With rev-vdW-DF2, we obtain for the surface reaction CH3C(CH2)CH3_ads → CH3CCH3_ads + CH2_ads on tetragonal WSi2(112), Si termination (remark: not checked against measurements; the surface itself rearranges) a ΔrE for separately adsorbed species of 0.33 eV. Calculations on the etch step *Ru + *Cl → RuCl(g) (the Ru is an adatom, and takes Cl from the terrace) on Ru(0001) with 1.0 Cl/nm² on the terrace (cell area 1.01 nm²) with r²SCAN+rVV10 (remark: not checked against measurements) yield a ΔEr to the lowest-energy adsorbed product found of 0.06 eV. Calculations on the dissociation of adsorbed CH2CH to adsorbed CH2 and CH on N-terminated ε-TaN(10-11) with RPBE//rev-vdW-DF2 (remark: not checked against measurements) yield a ΔrE for separately adsorbed species of -0.74 eV. With RPBE//r²SCAN+rVV10, we obtain for the reaction O-H* + Hf(NMe2)4 → O-Hf(NMe2)3* + HNMe2 (first ligand exchange) on 4H-SiC(0001), with one OH on each top Si atom (surface supercell of 0.98 nm²) (remark: not checked against measurements; on the hexagonally stacked one of this polytype's two terraces; other bonds change too) a net reaction energy including product desorption, from separated reactants to separated products of -0.40 eV and an E_rxn with the gaseous product still adsorbed, relative to the separated reactants of 1.36 eV. Calculations on the reaction EtSH → SEt* + H* (by S-H scission; EtSH = ethanethiol) on pristine Cu(111) (supercell area of 0.88 nm²) with r²SCAN+rVV10 (remark: not checked against measurements) yield a reaction energy to the adsorbed products relative to the separated reactants (annealed surface) of -1.72 eV. With r²SCAN+rVV10//rev-vdW-DF2, we obtain for the surface reaction of acac ligands with adsorbed CH3CH2OH to adsorbed Hacac and CH3CH2O on Rh(111) (Hacac: acetylacetone (enol), acac: acetylacetonate) (remark: not checked against measurements; the slab's lower magnetic state isn't used) a ΔrE for separately adsorbed species of -0.17 eV. With optB88-vdW//r²SCAN+rVV10, we obtain for the reaction Hf(NMe2)4 → HfC8H24N4(H)* (in which the surface's O-H bond parts, with what it took from the surface in brackets; Hf(NMe2)4 = tetrakis(dimethylamido)hafnium) at a full inhibitor layer of ethanol (bound by EtOH + OH* → C2H5O* + H2O; 5.9 per nm²) on amorphous HfO2 film surface with an areal OH density of 6.7/nm² (supercell area of 1.19 nm²) (remark: not checked against measurements; a product has no bond to the surface, and might desorb; one patch of a glass that a learned potential made) an E(adsorbed products) − E(separated reactants) of 0.66 eV. With RPBE//rev-vdW-DF2, we obtain for the reaction Mo(EtCp)* + H* → Mo* + EtCpH* on Mo(110) (EtCpH: 1-ethylcyclopentadiene) (remark: this method puts whole depositions too far uphill) a ΔrE for separately adsorbed species of 0.48 eV. Calculations on the reaction CH3CCHC* → CH2CCHC* + H* on Ni/Si-terminated NiSi(111) with rev-vdW-DF2 (remark: not checked against measurements) yield a ΔrE for separately adsorbed species of 0.15 eV. Calculations on *AlH2I → *AlHI + *H on the Al/Sc-terminated Al3Sc(111) facet with optB88-vdW//rev-vdW-DF2 (remark: this method puts whole depositions too far uphill) yield a ΔrE for separately adsorbed species of -0.39 eV. With r²SCAN+rVV10, we obtain for the reaction Mo(NtBu)2(NMe2)2 → Mo(NtBu)2(NMe2)* + NMe2* (Mo(NtBu)2(NMe2)2 = bis(tert-butylimido)bis(dimethylamido)molybdenum) at a full inhibitor layer of bis(dimethylamino)dimethylsilane (bound by SiMe2(NMe2)2 → SiC4H12N* + C2H6N*; 1.1 per nm²) on TiN(100) (clean surface) (supercell area of 1.78 nm²) (remark: not checked against measurements; a product has no bond to the surface, and might desorb) an E(adsorbed products) − E(separated reactants) of -0.20 eV. With rev-vdW-DF2, we obtain for the step Al(CH3)2(ad) + [Co(tmeda)Cl2](ad) → Al(CH3)2Cl(ad) + [Co(tmeda)Cl](ad) at the Al/Co-terminated (110) face of CoAl (tmeda: tetramethylethylenediamine) (remark: this method puts whole depositions too far uphill) a ΔrE for separately adsorbed species of -0.77 eV.